Hg2Zn3SSe4 (R3m), +3.6% equibiaxial strain in (11-20) | Stillinger-Weber (force field) (remark: without LO-TO splitting) | highest-frequency Γ mode without LO–TO splitting 394 1/cm